DFT results

Formula & Space group & Case & Method & Remark & Result \\
\hline
BaPtZn3 & Cmc2_1, orthorhombic & (010)-oriented surface, 18.0 Å film & DFT (r2SCAN) & - & DOS within ~0.2 eV of EF 0.465 states/eV per atom \\
ZrPt4Pd & Cmcm, orthorhombic & (010)-oriented surface, 11.9 Å film & TASK & - & DOS within ~0.2 eV of EF 0.632 states/eV per atom \\
Mg2InN & - & (11-20) film, about 8 Å thick (on the ordered crystal's own axes), with Tl for the outermost In & DFT (r2SCAN) & doubtful & DOS within ~0.2 eV of EF 0.246 states/eV per atom \\
TiNb2C & P6_3/mmc, hexagonal & (10-10)-oriented surface, 13.3 Å film & DFT (r2SCAN) & - & DOS within ~0.2 eV of EF 1.043 states/eV per atom \\
Sc2RuCo & P4/mmm, tetragonal & (110)-oriented surface, 6.6 Å film & DFT (PBEsol) & - & DOS within ~0.2 eV of EF 1.153 states/eV per atom \\
Pt3Sn & P6_3/mmc, hexagonal & - & MS-PBEl & - & DOS within ~0.2 eV of EF 0.609 states/eV per atom \\
Pd4BiAs3 & Imm2 & (010) surface, 12.0 Å film & hybrid DFT (HSE06) & - & DOS within ~0.2 eV of EF 0.413 states/eV per atom \\
Ti3W4 & - & (0001) thin film, about 13 Å thick ({111} on the underlying cubic axes), with Ta for the outermost W & DFT (r2SCAN) & - & DOS within ~0.2 eV of EF 1.276 states/eV per atom \\
ordered Ba0.5Sr0.5RuO3 & I-42m, tetragonal & (100)-oriented surface, 11.1 Å film & DFT (PBEsol) & - & DOS within ~0.2 eV of EF 0.639 states/eV per atom; spin polarisation of the electronic states near the Fermi level -7.83 %; highest spin magnetic moment among all atomic sites 0.784 Bohr magnetons \\
CoPdNi2 & P3m1, trigonal & - & DFT (r2SCAN) & - & DOS within ~0.2 eV of EF 1.217 states/eV per atom; average electron speed at the Fermi level 2.850 10⁵ m/s; spin polarisation of the electronic states near the Fermi level -76.13 %; highest spin magnetic moment among all atomic sites 2.094 Bohr magnetons \\
La3Pt3Ge & P-1 & (010) surface, 10.9 Å film & HISS & - & DOS within ~0.2 eV of EF 0.581 states/eV per atom \\
CaMgSc2Zn4 & R-3m & (10-10) surface, 6.8 Å film & r2SCAN+rVV10 & - & DOS within ~0.2 eV of EF 0.610 states/eV per atom \\
Sr3Au2Ga4 & C2/m, monoclinic & (110)-oriented surface, 8.3 Å film & DFT (r2SCAN) & - & DOS within ~0.2 eV of EF 0.582 states/eV per atom \\
TaMo2Se6 & Cm, monoclinic & - & r2SCAN+rVV10 & - & DOS within ~0.2 eV of EF 0.362 states/eV per atom \\
Cd4FeOSe4 & I-4, tetragonal & - & v2-sregTM & - & DOS within ~0.2 eV of EF 0.155 states/eV per atom; spin polarisation of the electronic states near the Fermi level -97.40 %; highest spin magnetic moment among all atomic sites 3.333 Bohr magnetons \\
YFe2Ge2 & I4/mmm, tetragonal & (100)-oriented surface, 5.9 Å film & HISS & - & DOS within ~0.2 eV of EF 0.338 states/eV per atom; spin polarisation of the electronic states near the Fermi level 22.77 %; highest spin magnetic moment among all atomic sites 2.892 Bohr magnetons \\
BaPdIn & C2/m, monoclinic & (110)-oriented surface, 8.8 Å film & DFT (r2SCAN) & - & DOS within ~0.2 eV of EF 0.609 states/eV per atom \\
LaRhGa3 & I4mm, tetragonal & (100)-oriented surface, 4.3 Å film & hybrid DFT (HSE06) & - & DOS within ~0.2 eV of EF 0.818 states/eV per atom \\
Zr2CoNi & P2_1/m, monoclinic & (010)-oriented surface, 6.0 Å film & DFT (LDA) & - & DOS within ~0.2 eV of EF 0.831 states/eV per atom \\
SrZrPd2 & P4/mmm, tetragonal & (110)-oriented surface, 4.8 Å film & r2SCAN+SOC & doubtful & DOS within ~0.2 eV of EF 0.674 states/eV per atom \\
Hf2NbWC4 & C2/m, monoclinic & (010)-oriented surface, 7.9 Å film & DFT (LDA) & - & DOS within ~0.2 eV of EF 0.412 states/eV per atom \\
MnFeGe & Pmmn & - & DFT (PBEsol) & - & DOS within ~0.2 eV of EF 0.591 states/eV per atom; spin polarisation of the electronic states near the Fermi level -43.50 %; isotropic shear modulus μ (Hill approximation) 54.17 GPa; E_VRH 146.1 GPa; highest spin magnetic moment among all atomic sites 2.713 Bohr magnetons; Poisson's ratio from the Hill-averaged bulk and shear moduli 0.349 \\
Ta8Ir & I4/mmm, tetragonal & (110)-oriented surface, 6.8 Å film & HSE12s & - & DOS within ~0.2 eV of EF 0.764 states/eV per atom \\
CoPt2Ni3 & Cm, monoclinic & (010)-oriented surface, 6.6 Å film & r2SCAN+rVV10 & - & DOS within ~0.2 eV of EF 0.778 states/eV per atom; highest spin magnetic moment among all atomic sites 2.222 Bohr magnetons \\
MgScNiCu & F-43m, cubic & (110)-oriented surface, 4.4 Å film & DFT (LDA) & - & DOS within ~0.2 eV of EF 0.819 states/eV per atom \\
DyAgTe2 & P-42_1m, tetragonal & (100)-oriented surface, 3.5 Å film & DFT (PBEsol) & - & DOS within ~0.2 eV of EF 1.763 states/eV per atom; spin polarisation of the electronic states near the Fermi level -77.08 %; highest spin magnetic moment among all atomic sites 4.570 Bohr magnetons \\
Ir5CuAl4 & P4/mmm, tetragonal & (110)-oriented surface, 8.4 Å film & DFT (LDA) & - & DOS within ~0.2 eV of EF 0.661 states/eV per atom \\
ScZrZn2 & P4/mmm & (110) surface, 11.5 Å film & rev-vdW-DF2 & - & DOS within ~0.2 eV of EF 0.885 states/eV per atom \\
Ru2Ir & P-3m1, trigonal & (10-10)-oriented surface, 7.0 Å film & DFT (LDA) & - & DOS within ~0.2 eV of EF 1.230 states/eV per atom \\
RuB & - & (10-10) thin film, about 12 Å thick, with Ga for the outermost B & DFT (PBEsol) & - & DOS within ~0.2 eV of EF 0.484 states/eV per atom \\
Pd5Au4Bi & P4/mmm, tetragonal & (110)-oriented surface, 4.7 Å film & r2SCAN+SOC & - & DOS within ~0.2 eV of EF 0.642 states/eV per atom \\
Hf6C5O & C2/m & (010) surface, 14.6 Å film & DFT (r2SCAN) & - & DOS within ~0.2 eV of EF 0.287 states/eV per atom \\